* surface reaction CO(a) → C(a) + O(a) on the Ir(100) facet: RPBE//rev-vdW-DF2 activation barrier from the adsorbed reactant 2.48 eV, energy of the transition state relative to the gas-phase reactant 0.61 eV